Calculated properties

formula	symmetry	method	result
Au2CsI8U	C2/m	r²SCAN+rVV10	normalized first moment of the occupied U 5f projected density of states about the VBM -1.21 eV; I 5p orbital occupancy per atom 5.2; normalized first moment of the occupied I 5p projected density of states about the VBM -1.97 eV
Bi3PS3	P2_1/m	r²SCAN+rVV10	normalized first moment of the occupied S 3p projected density of states about the VBM -2.51 eV
Al3As5Ba3	R-3c	r²SCAN+rVV10	normalized first moment of the occupied As 4p projected density of states about the VBM -2.05 eV
Na2Ag2PaTe4	C2/m	r²SCAN+rVV10	normalized first moment of the occupied Te 5s projected density of states about the VBM -11.23 eV; Te 5p orbital occupancy per atom 4.7; normalized first moment of the occupied Te 5p projected density of states about the VBM -2.69 eV
CsLa2LiS4	Cmcm	r²SCAN+rVV10	normalized first moment of the occupied S 3p projected density of states about the VBM -1.19 eV
Cs3LaBr6	C2/c	r²SCAN+rVV10	normalized first moment of the occupied Br 4p projected density of states about the VBM -0.92 eV
Cu2HfS4Zn	I-42m	r²SCAN	normalized first moment of the occupied S 3p projected density of states about the VBM -3.68 eV
HfMn2Te4	C2/m	r²SCAN+rVV10	normalized first moment of the occupied Te 5p projected density of states about the VBM -2.95 eV
KTlGa2I4	P2/m	r²SCAN+rVV10	normalized first moment of the occupied Ga 4s projected density of states about the VBM -3.68 eV; Ga 4p orbital occupancy per atom 1.0; I 5p orbital occupancy per atom 5.3; normalized first moment of the occupied I 5p projected density of states about the VBM -2.20 eV
BaS3Sn2	Pm	r²SCAN+rVV10	normalized first moment of the occupied S 3p projected density of states about the VBM -2.79 eV
Br8KNaTl2	I-4	r²SCAN+rVV10	normalized first moment of the occupied Br 4p projected density of states about the VBM -1.18 eV
MnSbSn2Te5	Cmc2_1	r²SCAN+rVV10	normalized first moment of the occupied Sb 5s projected density of states about the VBM -9.09 eV; Sb 5p orbital occupancy per atom 2.8; Te 5s orbital occupancy per atom 1.8; normalized first moment of the occupied Te 5s projected density of states about the VBM -11.11 eV; Te 5p orbital occupancy per atom 4.4; normalized first moment of the occupied Te 5p projected density of states about the VBM -2.60 eV